In3RbS5 (P2/m)
functional: r2SCAN+rVV10
elastic tensor component C44: 20.8 GPa
elastic tensor component C55: 20.5 GPa
elastic tensor component C66: 12.1 GPa
elastic tensor component C15: 5.0 GPa
elastic tensor component C25: 4.9 GPa
elastic tensor component C35: 3.9 GPa

langasite-type TaAl3Sr3Si2O14
functional: DFT-r2SCAN
elastic tensor component C11: 167 GPa
elastic tensor component C12: 66.2 GPa
elastic tensor component C13: 77.0 GPa
elastic tensor component C33: 210 GPa
elastic tensor component C44: 64.9 GPa
elastic tensor component C14: -4.2 GPa

Ba2P6O17 (P21)
functional: DFT-r2SCAN
elastic tensor component C11: 83.7 GPa
elastic tensor component C12: 22.3 GPa
elastic tensor component C13: 15.3 GPa
elastic tensor component C22: 61.4 GPa
elastic tensor component C23: 7.5 GPa
elastic tensor component C33: 71.2 GPa

CaZnP2O7 (P21/c)
functional: DFT-r2SCAN
elastic tensor component C11: 154 GPa
elastic tensor component C12: 60.3 GPa
elastic tensor component C13: 42.1 GPa
elastic tensor component C22: 140 GPa
elastic tensor component C23: 51.5 GPa
elastic tensor component C33: 104 GPa

GaAuY (P63/mmc)
functional: DFT-r2SCAN
elastic tensor component C11: 210 GPa
elastic tensor component C12: 84.1 GPa
elastic tensor component C13: 57.9 GPa
elastic tensor component C33: 108 GPa
elastic tensor component C44: 49.8 GPa

MoTaCrO6 (C2/c)
functional: r2SCAN+U
elastic tensor component C46: -21.0 GPa

CaNb2Rh3 (P4/mmm)
functional: DFT-r2SCAN
elastic tensor component C11: 96.5 GPa
elastic tensor component C12: 89.5 GPa
elastic tensor component C13: 99.7 GPa
elastic tensor component C33: 205 GPa
elastic tensor component C44: 37.0 GPa
elastic tensor component C66: 41.5 GPa

Mg3ZnO4 (Cm)
functional: DFT-r2SCAN
elastic tensor component C44: 49.6 GPa
elastic tensor component C55: 44.3 GPa
elastic tensor component C66: 52.7 GPa
elastic tensor component C15: -17.3 GPa
elastic tensor component C25: -3.6 GPa
elastic tensor component C35: -3.4 GPa

In4Pd2LaBa (Amm2)
functional: DFT-r2SCAN
elastic tensor component C44: 13.4 GPa
elastic tensor component C55: 21.3 GPa
elastic tensor component C66: 48.1 GPa

Hf5Sc (P-62m)
functional: DFT-r2SCAN
elastic tensor component C11: 183 GPa
elastic tensor component C12: 59.6 GPa
elastic tensor component C13: 58.0 GPa
elastic tensor component C33: 183 GPa
elastic tensor component C44: 60.3 GPa

orthorhombic silicon diphosphide (Pnma)
functional: r2SCAN+rVV10
elastic tensor component C11: 50.5 GPa
elastic tensor component C12: 17.2 GPa
elastic tensor component C13: 12.9 GPa
elastic tensor component C22: 184 GPa
elastic tensor component C23: 8.1 GPa
elastic tensor component C33: 36.3 GPa

ZnCO3 (zinc carbonate) (Pnma)
functional: DFT-r2SCAN
elastic tensor component C11: 159 GPa
elastic tensor component C12: 88.5 GPa
elastic tensor component C13: 101 GPa
elastic tensor component C22: 212 GPa
elastic tensor component C23: 112 GPa
elastic tensor component C33: 199 GPa

C11H18O4 (P21)
functional: r2SCAN+rVV10
elastic tensor component C11: 11.7 GPa
elastic tensor component C12: 9.0 GPa
elastic tensor component C13: 8.4 GPa
elastic tensor component C22: 24.3 GPa
elastic tensor component C23: 13.2 GPa
elastic tensor component C33: 22.2 GPa

Pt7MgCa2P3 (I-4m2)
functional: DFT-r2SCAN
elastic tensor component C11: 238 GPa
elastic tensor component C12: 118 GPa
elastic tensor component C13: 124 GPa
elastic tensor component C33: 241 GPa
elastic tensor component C44: 54.6 GPa
elastic tensor component C66: 62.5 GPa

TiTaMo2 (P4/mmm)
functional: DFT-r2SCAN
elastic tensor component C11: 251 GPa
elastic tensor component C12: 196 GPa
elastic tensor component C13: 176 GPa
elastic tensor component C33: 281 GPa
elastic tensor component C44: 18.6 GPa
elastic tensor component C66: 63.5 GPa

IrCo2MgC (P4/mmm)
functional: DFT-r2SCAN
elastic tensor component C11: 315 GPa
elastic tensor component C12: 114 GPa
elastic tensor component C13: 88.3 GPa
elastic tensor component C33: 516 GPa
elastic tensor component C44: 83.7 GPa
elastic tensor component C66: 80.5 GPa